DFT results

bond scission in adsorbed C₂H₂ to give 2 CH* on Ru(10-11) / rev-vdW-DF2 (remark: not checked against measurements) / ΔE of reaction with adsorbates at infinite separation: -1.20 eV
dissociation of adsorbed BHCl₂ into adsorbed BHCl and Cl on Mo(321) / rev-vdW-DF2 (remark: not checked against measurements) / ΔE of reaction with adsorbates at infinite separation: -1.28 eV
methyl-terminated amorphous SiO₂ with residual OH (2.8 Si-CH₃ and 1.4 OH per nm²), a model of SiOCH, reaction O-H* + Ru(dmbd)(CO)3 → O-Ru(CO)3(dmbd·H)* (Ru(dmbd)(CO)3 = tricarbonyl(2,3-dimethylbutadiene)ruthenium), 1.45 nm² of surface per supercell / r²SCAN+rVV10 (remark: not checked against measurements; one patch of a glass that a learned potential made; the slab may have a lower form) / ΔE, separated reactants → adsorbed products: -0.70 eV